{"compound": "hydrogenated amorphous silicon carbide (SiC:H) with 42% H (modelled as Si40C44H60)", "system": "one CH4 molecule, at one cell's lowest site, centred 2.2 Å from the nearest atom of the undisturbed glass, closest contact H to H 1.89 Å", "method": "r2SCAN on r2SCAN+rVV10 geometries", "remark": "not checked against measurements; the glass is a bond-switching model", "binding energy of the dissolved species in the host (free gas as zero, negative if bound) [eV]": 0.38}
{"compound": "interface model of monoclinic HfO₂(001) on a-SiO₂", "system": "Si atom (bonded to 1 H at 1.53 Å and 4 O at 1.70 to 1.74 Å; bonded to the added H; 0.6 Å into the amorphous SiO2 from the interface) at interstitial H (charge -1; 0.8 Å into the amorphous SiO2 from the interface) in a stack", "method": "PBEsol ΔSCF on HSE06 geometries", "remark": "atoms' shifts narrowly missed their lab check; one small model of the interface; the frozen core made Si's shifts 12% too large in test molecules", "Si 2p BE shift vs. the same atom without the defect [eV]": -1.02, "Si 2p chemical shift due to initial-state effects, relative to the same atom in the defect-free system [eV]": -0.76, "contribution of final-state screening to the silicon 2p XPS shift compared with the same atom without the defect [eV]": -0.26}
{"compound": "second intermediate in the aqueous cleavage of the Si-O bond of Si(NHSiH3)(OSiH3)(OH)-OSiH3 (a cluster model of silicon oxynitride) by H3PO4", "system": "3 further explicit waters, etchant at 1 mol/L, associative path; at this point: adduct", "method": "B3LYP-D4/C-PCM", "length of the Si–O bond to the leaving group [angstrom]": 1.922}
{"compound": "In–O bond cleavage in the indium silicate cluster model [In(OH)₃–OSi(OH)₃]⁻ by aqueous HCl", "system": "3 further explicit waters, etchant at 1 mol/L, its parts already together, an alternative to the lowest path found, a path on which the metal first binds the new group", "method": "PBE0-D3(BJ)/SMD//B3LYP-D4", "remark": "this method missed its lab check; the metal has fewer neighbors than in many solids, so may react far more easily than its film; the metal may hold too few waters; ωB97M-V's barriers on metals are below measured ones; forms with a further bridge, which can be much lower, were left out", "ΔG‡(25 °C, largest rise from reactants or any earlier minimum) [kJ mol⁻¹]": 35.0}
{"compound": "an adlayer of atomic Cl on Ni(111)", "system": "0.85 nm² cell", "method": "rev-vdW-DF2", "remark": "not checked against measurements", "adsorbate formation energy averaged over the layer, 9.4 nm⁻², with the chemical potential set by Cl₂(g) [eV]": -1.84, "adsorbate formation energy averaged over the layer, 10.6 nm⁻², with the chemical potential set by Cl₂(g) [eV]": -1.67, "adsorbate formation energy averaged over the layer, 13.0 nm⁻², with the chemical potential set by Cl₂(g) [eV]": -1.12}
{"compound": "Cu", "space_group": "Fm3̄m, no. 225", "system": "osmium on the copper sublattice at the γ_us configuration for (111) slip by 1/6[112̄]", "method": "r2SCAN", "QTAIM charge of Os in the site adjacent to the fault plane [e]": -0.42, "d_NN(Os), site closest to fault plane [angstrom]": 2.506, "QTAIM charge of Os at a site remote from the fault [e]": -0.42, "nearest-neighbor distance of Os far from the fault [angstrom]": 2.556, "relaxation volume at a bulk-like site far from the fault plane [Å³]": 3.6}
{"compound": "macedonite (TiPbO₃)", "system": "point defect Sn_Ti", "method": "r2SCAN with HSE06 band edges", "remark": "a further charge may be stable", "only thermodynamically stable charge state [e]": 0.00}
{"compound": "low-density amorphous InGaZnO₄ (5.24 g/cm³)", "system": "O atom (neighbours Ga at 1.91 Å (which has 3 O), Zn at 1.93 Å (4 O), Zn at 2.02 Å (3 O), Zn at 2.09 Å (4 O); 2.68 Å from the defect) at an O vacancy holding one H (charge -1; as H on metal; the missing O was bonded to 1 In, 1 Ga and 1 Zn; nearest metals In at 1.5 Å, Ga at 1.7 Å, Zn at 1.9 Å, Zn at 3.4 Å and Zn at 3.4 Å)", "method": "r2SCAN", "remark": "not checked against measurements; a learned potential made the glass; metals trap two of the electrons, and in HSE06 such forms are almost never as stable as charge +1; without the cell's charged background, about 0.2 eV higher per unit of positive charge; with the core hole its sign may differ", "O 1s XPS binding energy shift (initial-state approximation) referenced to the mean of all O sites in the defect-free film [eV]": 0.43, "ΔE_B(O 1s, initial state) with respect to the same site in the defect-free cell [eV]": 0.33}
{"compound": "an isolated pair of neutral Ga and Hf atoms", "system": "lowest electronic state found, relative to the separate atoms", "method": "scalar-relativistic r2SCAN", "remark": "not checked against measurements; lacks spin-orbit coupling, which matters here", "interaction energy at a separation of 1 Å [eV]": 166.1, "interaction energy at a separation of 1.1 Å [eV]": 105.1, "interaction energy at a separation of 1.2 Å [eV]": 67.18, "interaction energy at a separation of 1.3 Å [eV]": 43.30, "interaction energy at a separation of 1.4 Å [eV]": 27.92, "interaction energy at a separation of 1.5 Å [eV]": 17.99}
{"compound": "amorphous SiO2 with 4.1 OH per nm²", "system": "reaction [C7H17NO2Si]H* + HfCl4 → [C7H17NO2Si]HfCl3* + HCl at a full inhibitor layer of (3-aminopropyl)triethoxysilane (bound by APTES + H* → SiC7H18NO2* + C2H6O; 1.4 per nm²), 1.45 nm² cell, gas at 10 Pa", "method": "transition-state theory on r2SCAN+rVV10", "remark": "not checked against measurements; from a constrained structure, not a true saddle; one patch of a glass that a learned potential made; the products lie above the transition state; the slab has a lower form; with estimated vibrations", "log10 of the attempt frequency for reaction from the adsorbed state in s⁻¹ at 250 °C": 13.1, "lg(k/s⁻¹) for the reaction starting from the adsorbed state, 250 °C": 2.3}
{"compound": "single In adatom on a free-standing pristine 1H-WSe₂ monolayer", "method": "RPBE on r2SCAN+rVV10 geometries", "remark": "the same calculation in r2SCAN+rVV10 missed its lab check", "E_sheet + E_free atom − E_sheet+atom at the most stable site [eV]": 0.10, "saddle-point energy for permeation relative to the free atom [eV]": 5.71}
{"compound": "OH-terminated amorphous HfO₂ (6.7 OH nm⁻²)", "system": "N atom (in C8H25N4Sn; bonded to 2 C and Sn) of reacted Sn(NMe2)4 (turned into C8H25N4Sn (with H from the slab, on Hf and O)), coverage 0.84 per nm²", "method": "r2SCAN ΔSCF on r2SCAN+rVV10 geometries", "remark": "its lab check passed, but had no case like this; one small patch, and a learned potential made the glass; other products may be lower", "BE(N 1s) relative to E_vac of the surface prior to adsorption (single-line experimental calibration) [eV]": 402.48}
{"compound": "CoSi", "space_group": "P2₁3, no. 198", "system": "point defect Va_Si", "method": "r2SCAN + defect scattering theory", "remark": "not checked against measurements; only the initial slope, as a whole at.% may add far less; may not be converged with the cell's size; it's magnetic in only some functionals", "dρ_0/dc (c → 0) [μΩ cm per at.%]": 1110}
{"compound": "interstitial O at the coincidence interface of RhAl(110) with O-terminated α-quartz SiO2(0001)", "system": "most stable site, one solute atom per 1.25 nm², matched at 10:6 surface cells, rotated by 0°, SiO2 strained by 0.9% and -1.1%", "method": "r2SCAN", "remark": "an idealized interface, with no sites tried inside the SiO2; the partner has distorted", "distance between the oxygen solute and its closest aluminum neighbor [angstrom]": 1.77, "distance between the oxygen solute and its closest rhodium neighbor [angstrom]": 2.25, "Bader charge of the O solute [e]": -1.49, "O solute Voronoi volume [Å³]": 13.1}
{"compound": "Si–N bond scission in aqueous Si(NH₂)₃-NHBH₂, a molecular model of SiBN, by H2O with the aid of H₃PO₄", "system": "3 further explicit waters, etchant at 1 mol/L", "method": "ωB97M-V/C-PCM//B3LYP-D4", "remark": "this method missed its lab check", "relative Gibbs energy of the pre-reactive complex (25 °C, separated reactants as zero) [kJ mol⁻¹]": 0.9, "Gibbs free energy of the product complex relative to the separated reactants at 25 °C [kJ mol⁻¹]": -75.2}
{"compound": "F atom transfer from adsorbed AlF₂ to the Al-terminated Al₃Ta(110) surface, leaving AlF*", "method": "harmonic transition-state theory on RPBE//rev-vdW-DF2", "log10 of the forward rate constant in s⁻¹ at 200 °C": 6.2, "log10 of the forward rate constant in s⁻¹ at 300 °C": 7.5, "log10 of the forward rate constant in s⁻¹ at 400 °C": 8.3, "log10 of the backward rate constant in site⁻¹ s⁻¹ at 300 °C and unit coverages": 11.6}